WC run on Ti5SiMo2Ru4 (I4/mmm) (remark: doubtful: it includes the strain energy of another functional's geometry) finished: ΔH_mix relative to Ti3MoRu2 (P4/mmm) and Si3MoRu2 (P4/mmm) = -35.89 meV/atom